Computed values

Formula, Case, Method, Remark, Harmonic wavenumber [cm-1]
"SiO₂(101) (α-cristobalite, 4.9 single silanols/nm²)", "band of the O-H stretch of weakly hydrogen-bonded OH bonded to Si (one mode per cell) at the reacting site after the step Ga-O-H* + HfCl4 → Ga-O-HfCl3* + HCl (earlier: GaMe3 binds at O-H and loses Me as CH4, then H2O replaces the grafted group's Me with OH, releasing CH4 (twice)), A_cell = 1.6 nm²", rev-vdW-DF2, such values missed their lab check in r2SCAN+rVV10; the product may have lower forms, 3597